DFT results

formula & space group & functional & excess of the least direct gap over the band gap by HSE06 with spin-orbit coupling [eV] & narrowing of HSE06's band gap by spin-orbit coupling [eV] \\
\hline
K2As & R-3m & HSE06 with spin-orbit coupling & 0.13 & 0.08 \\
CuNbS2 & P-6m2 & HSE06 with spin-orbit coupling & 1.13 & 0.08 \\
AgPbSeF & P4/nmm & HSE06 with spin-orbit coupling & 0.38 & 0.19 \\
RbAuCl2 & C2/m & HSE06 with spin-orbit coupling & 0.61 & 0.16 \\
InGaTe2 & C2/m & HSE06 with spin-orbit coupling & 0.06 & 0.12 \\
HgP2 & Pna2_1 & HSE06 with spin-orbit coupling & 0.16 & 0.05 \\
SrCaBiH & P4/nmm & HSE06 with spin-orbit coupling & 0.53 & 0.38 \\
cubic rubidium lead trichloride & - & HSE06 with spin-orbit coupling & 0.00 & 1.31 \\
Bi2MgTe4 & R-3m & HSE06 with spin-orbit coupling & 0.00 & 0.88 \\
TlBa2NbO6 & Fm-3m & HSE06 with spin-orbit coupling & 0.32 & 0.04 \\
PbSb2Te4 & R-3m & HSE06 with spin-orbit coupling & 0.00 & 0.48 \\
stannite Cu2HgSnSe4 & I-42m & HSE06 with spin-orbit coupling & 0.00 & 0.07 \\
KBiZn2Te4 & P-3m1 & HSE06 with spin-orbit coupling & 0.04 & 0.86 \\
PbThO3 & Pm-3m & HSE06 with spin-orbit coupling & 0.11 & 0.97 \\
CsAuTe & Pmma & HSE06 with spin-orbit coupling & 0.00 & 0.13 \\
CdPbPo2 & P3m1 & HSE06 with spin-orbit coupling & 0.38 & 0.80 \\
Cs2BaSrBi2 & P2_1/m & HSE06 with spin-orbit coupling & 0.02 & 0.38 \\
Cs3Sb7 & R3m & HSE06 with spin-orbit coupling & 0.10 & 0.00 \\
Tl6SI4 & P4/mnc & HSE06 with spin-orbit coupling & 0.00 & 0.24 \\
K2CuAuCl6 & I4/mmm & HSE06 with spin-orbit coupling & 0.10 & -0.05 \\
La2BiH3 & C2/m & HSE06 with spin-orbit coupling & 0.16 & 0.27 \\
In2SbAs & I-42d & HSE06 with spin-orbit coupling & 0.00 & 0.18 \\
LiThFeH5 & Imm2 & HSE06 with spin-orbit coupling & 0.27 & 0.09 \\
CsTaB2O6 & Pmn2_1 & HSE06 with spin-orbit coupling & 0.28 & 0.04 \\